{"formula": "CO on the fully Ge–H terminated Ge(110) surface", "case": "associative (non-dissociative) adsorption at 0.74 nm⁻²", "xc": "r2SCAN+rVV10", "shortest nonbonded distance from adsorbate C to surface Ge [Å]": 3.76, "largest change in C-O bond length on adsorption [Å]": 0.000}